DFT results

monoclinic Sr3S2Cl2 (#12) was studied in r2SCAN+rVV10, where its E_form equals -2.58 eV per atom.